We ran PBE+D3(BJ) on Bi2SeTe2 (R3m) and found that its average volume per atom is 31.5 Å³ per atom.
We ran PBEsol on CuPt-type GaAs0.5Sb0.5 and found that its average volume per atom is 25.8 Å³ per atom.
When WMo2 (Fmmm) is calculated with MACE-MPA-0 (machine-learned potential), the average volume per atom is 15.8 Å³ per atom.
When Fe2Co (Fmmm) is calculated with SevenNet-0 (machine-learned potential), the average volume per atom is 11.0 Å³ per atom.